crystal, space group, case, method, remark, result
Sr2RuPbO6, I4/m, -, r²SCAN, doubtful, mean density of states in a window of roughly ±0.2 eV centred on EF 0.190 states/eV per atom; spin polarisation in the vicinity of the Fermi level -2.12 %
Re₂Si, P6₃/mmc, on the lattice of Fe2Si, LDA, -, mean density of states in a window of roughly ±0.2 eV centred on EF 0.851 states/eV per atom